Simulation summary

| Compound | System | Method | Remark | Favoured charge state with the Fermi energy at the 4H-SiC VBM [e] | q(E<sub>F</sub> = E<sub>C</sub>), 4H-SiC [e] |
|---|---|---|---|---|---|
| substitutional Si on the C site near the SiO<sub>2</sub>/4H-SiC(11-20) interface | 4-fold Si-coordinated site in 4H-SiC, 3.8 Å away from interface 1 | DFT-HSE06 | one site in one model; shallow levels aren't counted | 1 | 0.00 |